We ran SevenNet-l3i5 (machine-learned potential) on Ta$_2$Ni$_2$AlIn in No. 115 and found that its formation enthalpy is -0.10 eV per atom.
When CdPb$_4$SeTe$_4$ in No. 44 is calculated with SG4, the formation enthalpy is -0.35 eV per atom.
When Ti2VSe6 in C2/m is calculated with rev-vdW-DF2, the formation enthalpy is -0.98 eV per atom.
We ran DFT-r2SCAN on Ti3CrB4 in R-3m and found that its formation enthalpy is -0.32 eV per atom.
When NiZn$_2$In in No. 194 is calculated with DFT (LDA) (remark: doubtful: it includes the strain energy of another functional's geometry), the formation enthalpy is -0.08 eV per atom.
We ran DFT-PBEsol on Sn2BiPSe5 in Cmc21 and found that its formation enthalpy is -0.19 eV per atom.
When YRu2AsP in I4mm is calculated with DFT-r2SCAN, the formation enthalpy is -0.97 eV per atom.
We ran vdW-DF-cx on La$_2$AlInO$_6$ in No. 148 and found that its formation enthalpy is -3.19 eV per atom.
When TiMoNiAl$_5$ in No. 25 is calculated with DFT-PBEsol, the formation enthalpy is -0.35 eV per atom.
We ran DFT-r2SCAN on Ti$_5$Ru$_3$Ga$_2$ in No. 156 and found that its formation enthalpy is -0.25 eV per atom.
We ran PET-OMat-S (machine-learned potential) on As$_4$SSe$_5$ in No. 12 and found that its formation enthalpy is -0.06 eV per atom.
We ran DFT (LDA) on BaAlTe$_2$F in No. 123 and found that its formation enthalpy is -1.62 eV per atom.